Simulation summary

When Pd2 Sn2 Y1 (space group P4/nmm, tetragonal) is calculated with r2SCAN, the bare Drude plasma energy is 5.27 eV, the unscreened plasma energy (minimum over polarisation directions) is 5.08 eV, the lowest plasmon energy is 13.06 eV, the negative of the ratio of the real to the imaginary part of the permittivity at 633 nm is 0.57, the solar-weighted absorptance of an optically thick sample is 40 % and the luminous transmittance T_lum for a 10 nm thin film is 38 %.
We ran r2SCAN on Co2 Fe1 Ge1 (space group P4/mmm, tetragonal) and found that its bare Drude plasma energy is 5.31 eV, its unscreened plasma energy (minimum over polarisation directions) is 5.21 eV, its lowest plasmon energy is 19.15 eV, its solar-weighted absorptance of an optically thick sample is 44 %, its luminous transmittance T_lum for a 10 nm thin film is 17 % and its energy width ΔE of the hyperbolic window is 0.00 eV.
When Ir1 La2 Si2 (space group C2/m, monoclinic) is calculated with r2SCAN, the bare Drude plasma energy is 2.49 eV, the unscreened plasma energy (minimum over polarisation directions) is 1.91 eV, the lowest plasmon energy is 14.10 eV, the solar-weighted absorptance of an optically thick sample is 50 %, the luminous transmittance T_lum for a 10 nm thin film is 32 % and the energy width ΔE of the hyperbolic window is 0.00 eV.
When Ir3 Sc1 Zr2 (space group P4/mmm, tetragonal) is calculated with r2SCAN, the bare Drude plasma energy is 6.18 eV, the unscreened plasma energy (minimum over polarisation directions) is 4.05 eV, the lowest plasmon energy is 11.66 eV, the negative of the ratio of the real to the imaginary part of the permittivity at 633 nm is 0.31, the solar-weighted absorptance of an optically thick sample is 39 % and the luminous transmittance T_lum for a 10 nm thin film is 37 %.
We ran r2SCAN on Ga1 Ni1 Ti1 (space group P-62m, hexagonal) and found that its bare Drude plasma energy is 2.26 eV, its lowest plasmon energy is 15.62 eV, its solar-weighted absorptance of an optically thick sample is 43 %, its luminous transmittance T_lum for a 10 nm thin film is 17 % and its average interband contribution to Im(ε) in the 800–2500 nm range is 29.
When Ag1 Al1 Ca1 Y1 (space group F-43m, cubic) is calculated with r2SCAN, the bare Drude plasma energy is 4.52 eV, the lowest plasmon energy is 11.63 eV, the negative of the ratio of the real to the imaginary part of the permittivity at 633 nm is 0.12, the solar-weighted absorptance of an optically thick sample is 45 %, the luminous transmittance T_lum for a 10 nm thin film is 37 % and the average interband contribution to Im(ε) in the 800–2500 nm range is 19.
We ran r2SCAN on Cu5 Te6 (space group C2/m, monoclinic) and found that its bare Drude plasma energy is 4.67 eV, its unscreened plasma energy (minimum over polarisation directions) is 4.30 eV, its lowest plasmon energy is 16.83 eV, its negative of the ratio of the real to the imaginary part of the permittivity at 633 nm is 2.3, its solar-weighted absorptance of an optically thick sample is 27 % and its luminous transmittance T_lum for a 10 nm thin film is 57 %.
We ran r2SCAN on H4 Lu1 Ni1 (space group Cmcm, orthorhombic) and found that its bare Drude plasma energy is 4.12 eV, its unscreened plasma energy (minimum over polarisation directions) is 3.15 eV, its lowest plasmon energy is 17.71 eV, its solar-weighted absorptance of an optically thick sample is 57 %, its luminous transmittance T_lum for a 10 nm thin film is 55 % and its energy width ΔE of the hyperbolic window is 0.00 eV.